Calculated properties

monoclinic HfO2 (P21/c), Sc on Hf's site next to Si on Hf's site, charge -2, spin 1/2, about C1 symmetry, nucleus: O with 3 Hf at 2.06 to 2.15 Å, 2.78 Å from the atom with the most spin | HSE06 | principal ¹⁷O hyperfine value (smallest in size) -25.7 MHz | principal ¹⁷O hyperfine value (middle in size) -25.8 MHz | principal ¹⁷O hyperfine value (largest in size) -34.0 MHz | core-polarization part of the isotropic ¹⁷O hyperfine coupling 1.52 MHz
argutite (germanium oxide), H–As defect pair (H_i–As_Ge), charge +1, spin 1/2, about C1 symmetry, nucleus: O with 2 Ge at 1.88 to 1.89 Å and 1 As at 1.92 Å, 1.92 Å from the atom with the most spin | HSE06 (remark: this charge is never the stable one) | principal ¹⁷O hyperfine value (smallest in size) -103 MHz | principal ¹⁷O hyperfine value (middle in size) -104 MHz | principal ¹⁷O hyperfine value (largest in size) -146 MHz | core-polarization part of the isotropic ¹⁷O hyperfine coupling 9.62 MHz